DFT results

Formula  Symmetry  System  experimental value  Functional  Remark  Result
tetragonal Ge4S5Sn  I4/mmm  -  -  MACE-MPA-0 (machine-learned potential)  -  formation energy from the elements -0.24 eV atom⁻¹
AsSbSTe2  R3m  at 4 GPa  -  GW (G₀W₀@PBE)  doubtful: the step to a band edge, which was taken from another method's bands, may not hold here  theoretical band gap 0.18 eV
Mn3AlC  Pm-3m  at 5 GPa  Mn3AlC (perovskite type, Pm-3m) at ambient pressure: ordered moment = 1.25 μB (for Mn)  RPBE  -  density of electronic states g(E) within roughly 0.2 eV on either side of the Fermi level 0.775 states/eV per atom; spin polarisation of the electronic states near the Fermi level -41.93 %; max. atomic spin moment m_s 1.380 μ_B
trigonal AlInN2  P3m1  +1.5% uniaxial strain along [1-100]  -  PBE+D3(BJ)  -  electron band mass 0.15 m_e